DFT results

Crystal, System, Functional, Remark, Result
"H-transfer step from adsorbed CHC(O)O to the Mo(110) surface, CHC(O)O* → CC(O)O* + H*", -, harmonic transition-state theory on optB88-vdW//rev-vdW-DF2, the same calculation in rev-vdW-DF2 missed its lab check on barriers, "decadic logarithm of the forward rate coefficient in s⁻¹ at 200 °C 4.7; decadic logarithm of the forward rate coefficient in s⁻¹ at 300 °C 6.1; decadic logarithm of the forward rate coefficient in s⁻¹ at 400 °C 7.0; 300 °C reverse rate constant per site at unit coverages, log10(k/s⁻¹) 4.2"
gas-phase reaction InF(OH)2 → InF(OH) + OH, -, CCSD(T)//PBE0-D3(BJ), not checked against measurements, bond dissociation enthalpy at 298 K 345.0 kJ/mol
Ge (Fd-3m) with Si on 1.56% of the Ge sites (6.8×10²⁰ cm⁻³), "periodic array of neutral dopants, at the undoped r2SCAN lattice, site symmetry -43m", r2SCAN, not checked against measurements, mean bond distance between the silicon atom and its first neighbours 2.420 Å; off-centre displacement of silicon 0.00 Å; mean nearest-neighbour distance at the substitution site in the pristine host 2.458 Å
bare silicon (100) with p(2×2) dimer buckling, "recoil ejection of Si from the surface, kick 50° from the outward normal at a random open azimuth to the Si atom, which has 3 Si-Si bonds to the surface and is outermost, 1.18 nm² cell at 0 K", r2SCAN, this method missed its lab check on differences between elements' cohesive energies, "E_removal (neutral Si to infinite separation, unrelaxed) 6.34 eV"
pristine TiN(100), "bis(tert-butylimido)bis(dimethylamido)molybdenum adsorbed, lateral cell area: 1.78 nm²", r2SCAN+rVV10, -, "change in surface dipole moment per simulation cell upon adsorption (positive when its positive end faces outward) 0.12 e Å; work function change ΔΦ on adsorption -0.14 eV; zero-point vibrational energy correction to E_ads 0.11 eV; adsorption entropy ΔS_ads at 250 °C and 1 bar, harmonic approximation -322 J/(mol K)"
electron-induced loss of a singly charged oxygen cation from gas-phase IrO4 leaving neutral IrO3 and 2 free electrons, -, ωB97M-V//ωB97X-D3(BJ), "not checked against measurements; unsure, as CCSD(T) disagrees; the double hybrid and the other functionals disagree", thermochemical onset at 0 K 15.75 eV
isolated system of one neutral beryllium atom and one neutral ruthenium atom, "pair energy minus the sum of the isolated-atom energies, lowest state found", scalar-relativistic r2SCAN, not checked against measurements, interaction energy at a separation of 0.125 Å 8158.1 eV; interaction energy at a separation of 0.15 Å 5899.5 eV; interaction energy at a separation of 0.2 Å 3460.9 eV; interaction energy at a separation of 0.25 Å 2243.9 eV; interaction energy at a separation of 0.3 Å 1509.6 eV; interaction energy at a separation of 0.35 Å 1034.4 eV
"NiSi(010) surface step CH3NCH(ad) → CH2NCH(ad) + H(ad) (Ni/Si-terminated, cell edges b < a < c)", -, RPBE//rev-vdW-DF2, not checked against measurements, energy of reaction with all species adsorbed separately 0.33 eV